DFT results

We ran r²SCAN+rVV10 shifted to the HSE06 gap on C2H10N2O12S4Zn3 (space group C2/c) and found that its long-wavelength limit of the optical refractive index n∞ is 1.68, its optical permittivity ε_opt is 2.82, its index of refraction at 589 nm is 1.70, its birefringence in the long-wavelength limit is 0.038, its birefringence at a wavelength of 589 nm is 0.039 and its Abbe value is 52.

When Ni5Li2O10 (space group C2/m) is calculated with r²SCAN+U shifted to the HSE06 gap, the long-wavelength limit of the optical refractive index n∞ is 2.56, the optical permittivity ε_opt is 6.53, the index of refraction at 589 nm is 2.82, the birefringence in the long-wavelength limit is 0.547, the birefringence at a wavelength of 589 nm is 0.682 and the absorption threshold for vertical transitions at α = 1 μm⁻¹ is 2.42 eV.

We ran r²SCAN shifted to the HSE06 gap on TaTeO5 (space group P1) and found that its long-wavelength limit of the optical refractive index n∞ is 2.19, its optical permittivity ε_opt is 4.81, its index of refraction at 589 nm is 2.27, its birefringence in the long-wavelength limit is 0.188, its birefringence at a wavelength of 589 nm is 0.226 and its Abbe value is 20.

We ran r²SCAN+rVV10 shifted to the HSE06 gap on AgYBaTeSe2 (space group Cmcm) and found that its long-wavelength limit of the optical refractive index n∞ is 2.62, its optical permittivity ε_opt is 6.84, its index of refraction at 589 nm is 2.86, its birefringence in the long-wavelength limit is 0.056, its birefringence at a wavelength of 589 nm is 0.075 and its absorption threshold for vertical transitions at α = 1 μm⁻¹ is 2.43 eV.

When V16CrO41 (space group Pmm2) is calculated with r²SCAN+U+rVV10 shifted to the HSE06 gap, the long-wavelength limit of the optical refractive index n∞ is 2.67, the optical permittivity ε_opt is 7.12, the index of refraction at 589 nm is 2.42, the birefringence in the long-wavelength limit is 0.333, the birefringence at a wavelength of 589 nm is 0.190 and the absorption threshold for vertical transitions at α = 1 μm⁻¹ is 0.66 eV.

We ran r²SCAN shifted to the HSE06 gap on Mg2BiSbO6 (space group R3) and found that its long-wavelength limit of the optical refractive index n∞ is 2.07, its optical permittivity ε_opt is 4.28, its index of refraction at 589 nm is 2.13, its birefringence in the long-wavelength limit is 0.029, its birefringence at a wavelength of 589 nm is 0.019 and its Abbe value is 22.

We ran r²SCAN+rVV10 shifted to the HSE06 gap on InTeBr (space group P2_1/c) and found that its long-wavelength limit of the optical refractive index n∞ is 2.46, its optical permittivity ε_opt is 6.07, its index of refraction at 589 nm is 2.71, its birefringence in the long-wavelength limit is 0.153, its birefringence at a wavelength of 589 nm is 0.203 and its absorption threshold for vertical transitions at α = 1 μm⁻¹ is 2.64 eV.

When Sn3AsO4F3 (space group R3) is calculated with r²SCAN shifted to the HSE06 gap, the long-wavelength limit of the optical refractive index n∞ is 1.86, the optical permittivity ε_opt is 3.47, the index of refraction at 589 nm is 1.92, the birefringence in the long-wavelength limit is 0.015, the birefringence at a wavelength of 589 nm is 0.013 and the Abbe value is 21.

When TaRb2Br4F2 (space group C2/m) is calculated with r²SCAN+rVV10 shifted to the HSE06 gap, the long-wavelength limit of the optical refractive index n∞ is 1.76, the optical permittivity ε_opt is 3.09, the index of refraction at 589 nm is 1.81, the birefringence in the long-wavelength limit is 0.142, the birefringence at a wavelength of 589 nm is 0.180 and the absorption threshold for vertical transitions at α = 1 μm⁻¹ is 2.79 eV.

We ran r²SCAN+U shifted to the HSE06 gap on Fe5Li5Si7O24 (space group P1) and found that its long-wavelength limit of the optical refractive index n∞ is 1.63, its optical permittivity ε_opt is 2.64, its index of refraction at 589 nm is 1.65, its birefringence in the long-wavelength limit is 0.053, its birefringence at a wavelength of 589 nm is 0.061 and its Abbe value is 31.

When Li3LaBi2 (space group P-3m1) is calculated with r²SCAN shifted to the HSE06 gap, the long-wavelength limit of the optical refractive index n∞ is 3.77, the optical permittivity ε_opt is 14.2, the index of refraction at 589 nm is 3.99, the birefringence in the long-wavelength limit is 0.032, the birefringence at a wavelength of 589 nm is 0.447 and the absorption threshold for vertical transitions at α = 1 μm⁻¹ is 1.10 eV.

When CoF2·2H2O (space group P-1) is calculated with r²SCAN+U+rVV10 shifted to the HSE06 gap, the long-wavelength limit of the optical refractive index n∞ is 1.51, the optical permittivity ε_opt is 2.29, the index of refraction at 589 nm is 1.52, the birefringence in the long-wavelength limit is 0.058, the birefringence at a wavelength of 589 nm is 0.058 and the Abbe value is 76.

When Ba2OsO6 (space group Fm-3m) is calculated with r²SCAN shifted to the HSE06 gap, the long-wavelength limit of the optical refractive index n∞ is 2.39, the optical permittivity ε_opt is 5.73, the index of refraction at 589 nm is 2.68, the absorption threshold for vertical transitions at α = 1 μm⁻¹ is 2.60 eV, the theoretical excess of the optical onset over the energy gap is 0.36 eV and the absorption threshold for vertical transitions at α = 10 μm⁻¹ is 2.78 eV.

We ran r²SCAN+U shifted to the HSE06 gap on VNaO2 (space group C2/m) and found that its long-wavelength limit of the optical refractive index n∞ is 2.01, its optical permittivity ε_opt is 4.03, its index of refraction at 589 nm is 2.11, its birefringence in the long-wavelength limit is 0.364, its birefringence at a wavelength of 589 nm is 0.527 and its absorption threshold for vertical transitions at α = 1 μm⁻¹ is 3.03 eV.

When RaLaZnRuO6 (space group Cm) is calculated with r²SCAN shifted to the HSE06 gap, the long-wavelength limit of the optical refractive index n∞ is 2.39, the optical permittivity ε_opt is 5.72, the index of refraction at 589 nm is 2.56, the birefringence in the long-wavelength limit is 0.025, the birefringence at a wavelength of 589 nm is 0.050 and the absorption threshold for vertical transitions at α = 1 μm⁻¹ is 2.69 eV.

When C15H12N2O3 (space group P2_1) is calculated with r²SCAN+rVV10 shifted to the HSE06 gap, the long-wavelength limit of the optical refractive index n∞ is 1.71, the optical permittivity ε_opt is 2.92, the index of refraction at 589 nm is 1.75, the birefringence in the long-wavelength limit is 0.135, the birefringence at a wavelength of 589 nm is 0.157 and the Abbe value is 27.

When CaPb3Br8 (space group R-3m) is calculated with r²SCAN shifted to the HSE06 gap with spin–orbit coupling, the long-wavelength limit of the optical refractive index n∞ is 2.14, the optical permittivity ε_opt is 4.56, the index of refraction at 589 nm is 2.25, the birefringence in the long-wavelength limit is 0.099, the birefringence at a wavelength of 589 nm is 0.118 and the Abbe value is 12.

We ran r²SCAN+rVV10 shifted to the HSE06 gap on AcMg3P3 (space group R-3) and found that its long-wavelength limit of the optical refractive index n∞ is 2.75, its optical permittivity ε_opt is 7.59, its index of refraction at 589 nm is 3.15, its birefringence in the long-wavelength limit is 0.105, its birefringence at a wavelength of 589 nm is 0.222 and its absorption threshold for vertical transitions at α = 1 μm⁻¹ is 2.44 eV.

When TlPbO5As (space group C2/c) is calculated with r²SCAN shifted to the HSE06 gap, the long-wavelength limit of the optical refractive index n∞ is 2.08, the optical permittivity ε_opt is 4.33, the index of refraction at 589 nm is 2.15, the birefringence in the long-wavelength limit is 0.101, the birefringence at a wavelength of 589 nm is 0.118 and the Abbe value is 21.

When C8H10O3 (space group P-1) is calculated with r²SCAN+rVV10 shifted to the HSE06 gap, the long-wavelength limit of the optical refractive index n∞ is 1.65, the optical permittivity ε_opt is 2.74, the index of refraction at 589 nm is 1.68, the birefringence in the long-wavelength limit is 0.228, the birefringence at a wavelength of 589 nm is 0.248 and the Abbe value is 36.

When ZrEr2S5 (space group Pnma) is calculated with r²SCAN shifted to the HSE06 gap, the long-wavelength limit of the optical refractive index n∞ is 2.81, the optical permittivity ε_opt is 7.91, the index of refraction at 589 nm is 3.06, the birefringence in the long-wavelength limit is 0.065, the birefringence at a wavelength of 589 nm is 0.095 and the absorption threshold for vertical transitions at α = 1 μm⁻¹ is 2.52 eV.

When Pt2CoNa2O6 (space group C2/m) is calculated with r²SCAN+U shifted to the HSE06 gap, the long-wavelength limit of the optical refractive index n∞ is 2.21, the optical permittivity ε_opt is 4.88, the index of refraction at 589 nm is 2.31, the birefringence in the long-wavelength limit is 0.326, the birefringence at a wavelength of 589 nm is 0.380 and the Abbe value is 16.

We ran r²SCAN+rVV10 shifted to the HSE06 gap on NaCsP3 (space group Fmmm) and found that its long-wavelength limit of the optical refractive index n∞ is 2.69, its optical permittivity ε_opt is 7.26, its index of refraction at 589 nm is 3.04, its birefringence in the long-wavelength limit is 0.937, its birefringence at a wavelength of 589 nm is 1.664 and its absorption threshold for vertical transitions at α = 1 μm⁻¹ is 1.20 eV.

When TaVO4 (space group Cmmm) is calculated with r²SCAN+U shifted to the HSE06 gap, the long-wavelength limit of the optical refractive index n∞ is 2.24, the optical permittivity ε_opt is 5.03, the index of refraction at 589 nm is 2.34, the birefringence in the long-wavelength limit is 0.257, the birefringence at a wavelength of 589 nm is 0.308 and the absorption threshold for vertical transitions at α = 1 μm⁻¹ is 2.93 eV.